Q: What does vdW-DF-cx give for Ca2InTaO6 (P4/mmm, tetragonal)?
A: The orientationally averaged effective hole mass (harmonic average) is 0.633 m₀.

Task: estimate the DFT (PBEsol) result for TiSnSi2O8 (Immm, orthorhombic) (on the lattice of SnGeSi2O8).
Answer: orientationally averaged effective hole mass (harmonic average) 1.509 m₀

Task: estimate the GLLB-SC result for WMoS2Se2 (P3m1, trigonal).
Answer: orientationally averaged effective hole mass (harmonic average) 0.781 m₀

Q: What does DFT (PBEsol) give for Mg4ZnO5 (R-3m, rhombohedral)?
A: The orientationally averaged effective hole mass (harmonic average) is 1.257 m₀.

Task: estimate the DFT (PBE) result for dwornikite (H2NiSO5) (+1% uniaxial strain along [001]) (remark: doubtful).
Answer: orientationally averaged effective hole mass (harmonic average) 4.591 m₀

Task: estimate the DFT (PBEsol) result for MgCd5S6 (P31m, trigonal) (+2% uniaxial strain along [0001]).
Answer: orientationally averaged effective hole mass (harmonic average) 0.398 m₀, elastic strain energy 1.902 meV per atom and σ (uniaxial, tension positive) 1.363 GPa

Q: What does DFT-LDA give for alpha-B (R-3m)?
A: The orientationally averaged effective hole mass (harmonic average) is 0.288 m₀.
In experiments on B (β-rhombohedral, R-3m), the hole mass is 1.8 m_e.

Q: What does DFT (PBEsol) give for Ag3PO3 (R3c)?
A: The orientationally averaged effective hole mass (harmonic average) is 0.604 m₀.